Q: What does r²SCAN+rVV10 give for the reaction O-H* + Si2Cl6 → O-Si(SiCl3)Cl2* + HCl (first ligand exchange; SiCl3 = trichlorosilyl) on dried amorphous SiO2, with strained, exposed Si and 1.4 free OH per nm² (1.45 nm² cell) (remark: this method missed its lab check on barriers; may bind too strongly, as part of the slab is held; one patch of a glass that a learned potential made)?
A: The activation barrier (from the adsorbed state) is 0.88 eV.

Q: What does HSE06-D3(BJ)//r²SCAN+rVV10 with a ωB97M-V cluster correction give for the etch step I(g) → I (on its neighbour Si), with the surface's Si-Si (the named bond) parted, and Si-H formed (the first reaction of I• near the Si-Si dimer bond of (*Si)2(*SiH)SiI) on dimer-reconstructed Si(100)-(2×1) surface with each dimer atom capped by one H (1.18 nm² surface cell) (remark: r2SCAN+rVV10 missed its lab check on barriers; a barrierless path may exist; another bond may react more easily; semilocal DFT tends to lower or remove radicals' barriers; the etchant has already bound at the start; the saddle may be that of another motion)?
A: The activation barrier (from the start of the path) is 0.08 eV and the overall barrier (largest rise from any state to a later one) is 0.08 eV.